The initial uptake of (benzene)(1,3-cyclohexadiene)ruthenium after the inhibitor acetic acid (100 Pa; a layer with a one-molecule gap in each cell wherever it stays, which leaves SiOCH with none) on bare Ru(0001) versus methylated amorphous SiO2 (a model of SiOCH), with 2.8 Si-CH3 and 1.4 OH per nm² (precursor at 10 Pa) was studied in transition-state theory on optB88-vdW//r2SCAN+rVV10 (no better than guessing on published processes) (remark: r2SCAN+rVV10 missed its lab check on sticking probabilities; first steps on ideal surfaces, not a film's selectivity; one patch of a glass that a learned potential made; the limits are for a further step that takes 1 s or no time; the slab may have a lower form; this approach missed its lab check on selectivity; uptake on Ru(0001) is rough; uptake on SiOCH may be too low), where its lower limit of log_10[R_uptake(Ru(0001))/R_uptake(SiOCH)] at 150 °C equals -19.4, its lower limit of log_10[R_uptake(Ru(0001))/R_uptake(SiOCH)] at 250 °C equals -15.5, its lower limit of log_10[R_uptake(Ru(0001))/R_uptake(SiOCH)] at 350 °C equals -12.8, its upper limit of log10(R_Ru(0001)/R_SiOCH) for uptake at 150 °C equals -16.7, its upper limit of log10(R_Ru(0001)/R_SiOCH) for uptake at 250 °C equals -10.7 and its upper limit of log10(R_Ru(0001)/R_SiOCH) for uptake at 350 °C equals -6.7.
Within ωB97M-V/C-PCM//B3LYP-D4, the cleavage of the Ge–O bond by NH3 in water for the Ge(OH)3-OGe(OH)3 cluster model of GeO2 (microsolvated by 3 extra waters, 1 mol/L etchant, associative route) (remark: this method missed its lab check) is found to have a Gibbs free energy of the reactant complex relative to the separated reactants at 25 °C of 9.1 kJ/mol, a free energy of the Ge–N bond-forming transition state TS1 relative to the isolated reactants at 25 °C of 24.1 kJ/mol, a relative Gibbs energy of intermediate 1 (adduct, 25 °C, separated reactants = 0) of -4.3 kJ/mol, a ΔG‡(TS2) with respect to the separated reactants for Ge–O bond formation at 25 °C of 25.7 kJ/mol, a ΔG of the second intermediate vs. separated reactants (adduct, 25 °C) of 14.6 kJ/mol and a Gibbs free energy change at 25 °C from the separated reactants to the third transition state (2 H transfers) of 53.1 kJ/mol.
Within RPBE//rev-vdW-DF2, the reaction CH3NH2* → CH3* + NH2* on Al/Rh-terminated RhAl(110) (remark: not checked against measurements) is found to have an energy of reaction with all species adsorbed separately of 0.34 eV.
gaseous CI (name: iodomethylidyne radical) was studied in binary-encounter-Bethe (BEB) theory on Hartree-Fock orbitals with an ωB97M-V threshold (remark: not checked against measurements), where its total ionization cross section at an incident electron energy of 10 eV equals 0.147 Å², its total ionization cross section at an incident electron energy of 12 eV equals 0.571 Å², its total ionization cross section at an incident electron energy of 15 eV equals 1.85 Å², its total ionization cross section at an incident electron energy of 20 eV equals 3.59 Å², its total ionization cross section at an incident electron energy of 30 eV equals 5.62 Å² and its total ionization cross section at an incident electron energy of 50 eV equals 6.89 Å².
an isolated pair of neutral F and Na atoms (lowest electronic state found, head-on collision, by centre-of-mass energy) was studied in scalar-relativistic CCSD(T) (remark: not checked against measurements), where its closest-approach distance at 1000 eV equals 0.3061 angstrom and its closest-approach distance at 3000 eV equals 0.1751 angstrom.
Within HSE06+D3(BJ)//r2SCAN+rVV10, Pt_2 cluster on an h-BN monolayer (most stable configuration found, no reaction with the surface) (remark: the same calculation in r2SCAN+rVV10 missed its lab check) is found to have a binding energy per atom relative to isolated adatoms (positive = bound) of 0.59 eV, a binding energy of one atom to the rest of the adsorbed cluster, relative to an isolated adatom (positive if bound) of 1.17 eV and an average binding energy per atom of the supported cluster, free-atom reference (positive = bound) of 2.08 eV.
Within transition-state theory on HSE06-D3(BJ)//r2SCAN+rVV10, Mo(CO)6 adsorbed on a full inhibitor layer of 1,2,4-triazole (bound by triazole + NH2* → C2H2N3* + NH3; 3.4 per nm²), less one molecule per cell, on a-Si3N4 with 4.3 NH2/nm² and 4.3 NH/nm² (slab cell with a surface area of 1.16 nm²) (remark: not checked against measurements; one patch of a glass that a learned potential made; the slab has a lower form; with estimated vibrations) is found to have a kB T² d ln k_des/dT for molecular desorption at 250 °C of 0.67 eV, a common logarithm of k_des in s⁻¹ for the molecularly adsorbed species leaving intact at 150 °C of 8.5, a common logarithm of k_des in s⁻¹ for the molecularly adsorbed species leaving intact at 250 °C of 10.0 and a common logarithm of k_des in s⁻¹ for the molecularly adsorbed species leaving intact at 350 °C of 11.0.
Al(CH3) surface species on an Al3Ta(110) slab with aluminum termination was studied in rev-vdW-DF2, where its net charge of the adsorbed species by Bader analysis equals 0.24 e, its work function change upon adsorption at one adsorbate per 1.4 nm² equals -0.04 eV and its highest harmonic vibrational frequency of the adsorbate equals 3022 cm-1.